First-principles data

HCl/α-Al2O3(1-102) adsorption system, bare surface, coverage 0.82 per nm², reacted: split into Cl (on Al) and H (on O), 1 Cl-H bond opened
functional: rev-vdW-DF2//r2SCAN+rVV10
remark: not checked against measurements; other products may be lower
E_ads for reactive adsorption from the gas phase (negative if exothermic): -1.87 eV

HCl on an unpassivated rutile SnO2(110) surface, coverage 0.78 per nm², reacted: split into Cl (on Sn) and H (on O), 1 Cl-H bond opened
functional: rev-vdW-DF2//r2SCAN+rVV10
remark: not checked against measurements; depends on the slab's thickness
E_ads for reactive adsorption from the gas phase (negative if exothermic): -2.12 eV

ZrCl4 on the 2×1 Ge(100) surface, each dimer half OH- and half H-terminated, with the OH ends all on one side of the row, coverage 0.78 per nm², reacted: split into ZrOHCl3 (with OH from the surface, on O) and Cl (on Ge), 1 Zr-Cl bond opened
functional: rev-vdW-DF2//r2SCAN+rVV10
remark: not checked against measurements; other products may be lower
E_ads for reactive adsorption from the gas phase (negative if exothermic): -1.53 eV

N2O adsorbed on bare Ti(0001), coverage 0.84 per nm², reacted: split into N2 (on Ti) and O (on Ti), 1 N-O bond opened
functional: r2SCAN+rVV10
remark: this method missed its lab check; the slab's magnetism is unchecked; the slab's magnetism is probably much exaggerated; other products may be lower
E_ads for reactive adsorption from the gas phase (negative if exothermic): -10.37 eV

ZnMe2 adsorbed on bare amorphous InGaZnO4, coverage 0.86 per nm², reacted: split into ZnCH3 (on O) and CH3 (on In), 1 Zn-C bond opened
functional: RPBE-D3//r2SCAN+rVV10
remark: not checked against measurements; one small patch, and a learned potential made the glass; other products may be lower
E_ads for reactive adsorption from the gas phase (negative if exothermic): -2.11 eV

InEt3 adsorbed on bare Cu(111), coverage 0.67 per nm², reacted: split into InC4H10 (on Cu) and C2H5 (on Cu), 1 In-C bond opened
functional: r2SCAN+rVV10
remark: this method missed its lab check; other products may be lower
E_ads for reactive adsorption from the gas phase (negative if exothermic): -2.08 eV

AlEt3 adsorbed on bare Pt(111), coverage 0.94 per nm², reacted: split into AlC2H5 (on Pt) and 2 × C2H5 (on Pt), 2 Al-C bonds opened
functional: rev-vdW-DF2
remark: the same calculation in r2SCAN+rVV10 missed its lab check; counts from the monomer, though the vapour can be largely dimers; other products may be lower
E_ads for reactive adsorption from the gas phase (negative if exothermic): -4.07 eV

SiI4 adsorbed on the hydroxylated monoclinic HfO2 (-111) surface (2.3 terminal OH/nm² and 2.3 bridging OH/nm²), coverage 0.76 per nm², reacted: split into SiI3 (on Hf and O) and I (on Hf), 1 I-Si bond opened
functional: rev-vdW-DF2//r2SCAN+rVV10
remark: not checked against measurements; other products may be lower
E_ads for reactive adsorption from the gas phase (negative if exothermic): -2.21 eV